DFT results

Crystal	Space group	Case	Method	Result
rutile WO2	-	(110)-plane biaxial strain: -3%, cell clamped out of plane	PBEsol	⟨dNN⟩ 1.926 Å; min. O–1NN distance 1.899 Å; distance from O to its farthest first-shell neighbor 2.021 Å
ordered Ga0.5Al0.5As0.5Sb0.5	Pm	-	PBE	ΔHf -0.26 eV per atom